At the r2SCAN level, TlTaO4 (space group P2/c) shows a hole mass (at 5° from [101]) of 1.1 m_e, a hole mass (at 2° from [10−1]) of 1.9 m_e and a hole mass (along b) of 3.3 m_e.
At the r2SCAN+U level, AuCrO4 (space group P21/m) shows a hole mass (along b) of 0.21 m_e and a hole mass (at 3° from a) of 10 m_e.